Calculated properties

## a-InGaZnO4 (cooling rate 270 K/ps), O atom (bonded to 2 In and 1 Zn; to 3 In and 1 Zn without the defect; 2.70 Å from the defect) at an O vacancy holding one H (charge -1; as H on metal; the missing O was bonded to 2 In, 1 Ga and 1 Zn; nearest metals Zn at 1.8 Å, In at 1.8 Å, Ga at 1.9 Å, In at 2.7 Å and Ga at 3.3 Å)
HSE06 on r2SCAN geometries results
remark: such values missed their lab check; a learned potential made the glass; it may ionize in a larger cell; metals trap two of the electrons, and in HSE06 such forms are almost never as stable as charge +1; includes a lasting rearrangement of the glass; the sign means little, as η is near 1
¹⁷O quadrupole coupling constant (C_Q): 4.58 MHz